Simulation summary

ordered TaAs0.5P0.5 (Imm2) / LAK / heat of formation -0.73 eV per atom
NbMo2Si6 (C222) / GGA-PBEsol / heat of formation -0.60 eV per atom
TaNiCu2 (P4/mmm) / GGA-PBEsol / heat of formation 0.07 eV per atom
BaSrOsH6 (F-43m) / r²SCAN / heat of formation -0.66 eV per atom
ScPdP (F-43m) / RPA@r2SCAN / heat of formation -1.06 eV per atom
MoVB4 (P6/mmm) / AM05 (remark: doubtful: it includes the strain energy of another functional's geometry) / heat of formation -0.61 eV per atom
Y3Si2N3O4 (I-4m2) / GGA-PBEsol / heat of formation -2.39 eV per atom
Mg3Zn2Se5 (R-3m) / GGA-PBEsol / heat of formation -0.90 eV per atom
LuInGa2N4 (I-4) / PET-MAD-S 1.6 (machine-learned potential) / heat of formation -0.75 eV per atom
TiPdCuGa (F-43m) / HSE06 / heat of formation -0.56 eV per atom
HfZn3 (P63/mmc) / MACE-MPA-0 (machine-learned potential) / heat of formation -0.21 eV per atom
BaPtZnAl2 (I4mm) / GGA-PBEsol / heat of formation -0.56 eV per atom
Zn2CdO3 (Cmc21) / GGA-PBEsol / heat of formation -1.32 eV per atom
InGa5P6 (R3) / MS-PBEl / heat of formation -0.36 eV per atom
V6C3N2 (C2/m) / PET-OMAD-S (machine-learned potential) / heat of formation -0.90 eV per atom
SnSi3Ge4 (R3m) / LDA (remark: doubtful: it includes the strain energy of another functional's geometry) / heat of formation 0.06 eV per atom
Li2PdH6 (Fm-3m) / PET-OMAD-S (machine-learned potential) / heat of formation -0.27 eV per atom
AsSeCl (P3m1) / rVV10 / heat of formation -0.48 eV per atom
LaCuAl (P-62m) / vdW-DF-cx (remark: doubtful: it includes the strain energy of another functional's geometry) / heat of formation -0.34 eV per atom
RbK2Cl3 (P-3m1) / SevenNet-l3i5+D3(BJ) (machine-learned potential) / heat of formation -2.12 eV per atom
HfTiSi (P4/nmm) / LDA / heat of formation -0.81 eV per atom
BiAlTe3 (P21/m) / SCAN (remark: doubtful: it includes the strain energy of another functional's geometry) / heat of formation -0.23 eV per atom
LuNi4Au (F-43m) / r2SCAN+rVV10 / heat of formation -0.38 eV per atom
LiAgTa2Se6 (R3) / r²SCAN / heat of formation -0.71 eV per atom
Li2ScBiTe4 (P2/m) / SCAN (remark: doubtful: it includes the strain energy of another functional's geometry) / heat of formation -0.90 eV per atom
ordered V3Ge0.5Sn0.5 (Pm-3) / HSE06 (remark: doubtful: it includes the strain energy of another functional's geometry) / heat of formation -0.27 eV per atom
TaNbAsBi (Pmm2) / GGA-PBEsol / heat of formation -0.09 eV per atom
SrMgAg2Ga2 (P-3m1) / PET-OMAD-S (machine-learned potential) / heat of formation -0.33 eV per atom
TaRuIrAl (Pmmm) / SOGGA / heat of formation -0.59 eV per atom
ScGe2InSe5 (P3m1) / r²SCAN (remark: doubtful: it includes the strain energy of another functional's geometry) / heat of formation -0.76 eV per atom
PbAl2Si2O8 (P-3) / MS0 / heat of formation -2.83 eV per atom
Sr3CaTa2O9 (P-3m1) / GGA-PBEsol / heat of formation -3.08 eV per atom